Formula & Space group & Case & Theory & Remark & Result \\
\hline
Ba$_{4}$IrO$_{6}$ (11$\bar{2}$0) surface & R$\bar{3}$c & terminated by 2 Ba, with 2 O beneath, from the bulk band edges & r2SCAN & - & ionization potential 2.01 eV \\
polar orthorhombic HfO$_{2}$ & - & migration of the boron interstitial, charge state -1 & RPA+ on r2SCAN's orbitals & this method missed its lab check & migration barrier along [1 0 0] 1.19 eV \\
corundum Al$_{2}$O$_{3}$ & R$\bar{3}$c & migration of the S$_{O}$–V$_{O}$ pair, charge state +2 & HSE06 & - & migration energy (E$_{m}$) for three-dimensional transport 2.29 eV; maximum saddle-point energy of jumps in which the solute moves 2.29 eV \\
SbPS4 & P-1 & As on S's site, site 2i at 0.2 0.87 0.75, in the growth that favours it most & r2SCAN+rVV10 with HSE06 band edges & - & ΔE$_{f}$(q = +1) with the Fermi energy at the VBM 0.04 eV; ΔE$_{f}$(q = 0) with the Fermi energy at the VBM 1.06 eV; ΔE$_{f}$(q = -1) with the Fermi energy at the VBM 2.10 eV \\
10H-SiC & P3m1 & B$_{C}$ defect, 1a site at x = 0, y = 0, z = 0.48, growth conditions giving the lowest defect formation energy & r2SCAN with HSE06 band edges & - & formation energy ΔE$_{f}$ with the Fermi level at the center of the bandgap 1.57 eV \\
La2O2(O2) & C2/m & (001) surface, ending in O over La & r2SCAN & - & perpendicular relaxation of the outermost oxygen atoms away from the slab's central plane -0.09 Å \\
SrAl2O4 & P21 & (001) surface, ending in AlO over Al, from the bulk band edges & HSE06 & - & EA 2.00 eV \\
scheelite-type BaMoO4 & I41/a & Cl on O's site, in the growth that favours it most & r2SCAN with HSE06 band edges & - & ΔE$_{f}$(q = +1) with the Fermi energy at the VBM -1.68 eV; ΔE$_{f}$(q = 0) with the Fermi energy at the VBM 1.95 eV; ΔE$_{f}$(q = -1) with the Fermi energy at the VBM 7.71 eV \\
GaAlSb2 & R3m & (11-20) surface, ending in GaAlSb2 over GaAlSb2, from the bulk band edges & r2SCAN+rVV10 & - & EA 4.16 eV \\
InGaZnO$_{4}$ & P2/m & Mg$_{Zn}$–Hf$_{In}$ center, alloy with ordered site occupancy & HSE06 & - & E$_{bind}$ for (Hf$_{In}$–Mg$_{Zn}$)$^{+}$ formed from Hf$_{In}^{+}$ + Mg$_{Zn}^{0}$ (positive means attraction) 0.06 eV \\
YV$_{0.25}$Al$_{0.75}$O$_{3}$ & Pnma & chemically disordered alloy & HSE06 & - & computed energy gap 2.94 eV \\
Fe$_{7}$Al & I4/mmm & isolated Ga impurity & r2SCAN & it replaces Al & dissolution energy at saturation -0.02 eV; ΔV on adding the solute 0.1 Å³ per solute atom; μ$_{solute}$ -0.1 Bohr magnetons \\